formula, symmetry, case, functional, density [g/cm³], mean distance to the nearest neighbour [Å], shortest distance from Al to its first shell of neighbours [Å], change in volume [%]
AuAlTi2O6, Pmm2, at 10 GPa, GGA-PBEsol, 6.470, 1.850, 1.731, -21.32